Simulation summary

When a Ni-for-Zn substitution in zinc telluride (ZnTe) (chemical potentials referenced to the elemental phases) is calculated with r2SCAN+rVV10 with HSE06 band edges (remark: not checked against measurements), the E_form (E_F at midgap) is 1.32 eV and the equilibrium charge state for a mid-gap Fermi level is -1 e.
We ran optB88-vdW//rev-vdW-DF2 on Cp-covered Ru(0001) (supercell area of 1.02 nm²) (remark: not checked against measurements) and found that its mean energy of formation per adsorbate from CH₄(g) and H₂(g) at 1.0 per nm² is 3.68 eV, its mean energy of formation per adsorbate from CH₄(g) and H₂(g) at 2.0 per nm² is 3.77 eV, its mean energy of formation per adsorbate from CH₄(g) and H₂(g) at 2.9 per nm² is 3.95 eV and its mean energy of formation per adsorbate from CH₄(g) and H₂(g) at 3.9 per nm² is 4.21 eV.